Calculated properties

Calculations on Re3 Ta2 W2 (space group Cm) with r²SCAN yield a formation energy of -0.15 eV per atom.